Task: estimate the DFT (PBEsol) result for a (11-20)-oriented AgCl6CsTe surface (P312, #149) (thickness t = 6.9 Å).
Answer: ionization potential 6.52 eV

Task: estimate the WC result for a (100)-oriented AgS2Sb surface (P4mm, #99) (thickness t = 8.2 Å).
Answer: ionization potential 4.92 eV

Task: estimate the TASK result for a (11-20)-oriented Al5As2P2Sb surface (R3m, #160) (thickness t = 6.0 Å).
Answer: ionization potential 5.34 eV

Task: estimate the DFT (PBEsol) result for a (100)-oriented Cd2HgS2Te surface (I-4m2, #119) (thickness t = 10.8 Å).
Answer: ionization potential 5.31 eV